1. SiGe2N4 in No. 74: PBE+D3(BJ) computed electronic band gap 2.34 eV
2. HfTaNb4N6 in No. 38, neutral niobium-site vacancy (site 1 of 4), 24-atom cell, μi = μi(pure element): PBE (remark: doubtful: it includes the strain energy of another functional's geometry) formation energy 2.49 eV
3. (10-11) Cu4Al surface in No. 166, 4.5 Å thin film: EAM (force field) surface energy 1.36 J/m²
4. InGa3As2Sb2 in No. 38, neutral gallium-site vacancy (site 1 of 2), 32-atom cell, μi = μi(pure element): PBEsol (remark: doubtful: it includes the strain energy of another functional's geometry) formation energy 2.64 eV
5. Ti3VMn4B4 in Amm2: PBEsol computed electronic band gap 0.00 eV
6. ZrTiSi4 in Amm2: optB88-vdW (remark: doubtful: it includes the strain energy of another functional's geometry) formation energy from the elements -0.47 eV/atom
7. Ti2SSe3 in No. 156, neutral sulfur-site vacancy, 24-atom cell, μi = μi(pure element): MACE-MPA-0 (machine-learned potential) (remark: doubtful: it includes the strain energy of another functional's geometry) formation energy 2.33 eV
8. Si5C3Ge2 in C2, (100) surface, 15.3 Å film: HSE06 E_vac − E_CBM 4.09 eV